First-principles data

## 4H-SiC, substitutional I impurity at the C site, 4H polytype, hexagonal (h) C site, charge +3, no free-carrier scattering, 1e20 defects/cm³
PBEsol (partly with r²SCAN force constants) + T-matrix and Boltzmann transport results
remark: the same calculation in r2SCAN missed its lab check on dopants that give free carriers; the defect's scattering is probably a little low; from a small supercell, whose images affect the defect strongly
mean inverse phonon lifetime at 2 THz from defect-induced force-constant changes alone: 0.16 ns⁻¹
mean inverse phonon lifetime at 3 THz from defect-induced force-constant changes alone: 0.87 ns⁻¹
mean inverse phonon lifetime at 4 THz from defect-induced force-constant changes alone: 3.1 ns⁻¹
mean inverse phonon lifetime at 6 THz from defect-induced force-constant changes alone: 70 ns⁻¹
mean inverse phonon lifetime at 8 THz from defect-induced force-constant changes alone: 160 ns⁻¹
mean inverse phonon lifetime at 12 THz from defect-induced force-constant changes alone: 96 ns⁻¹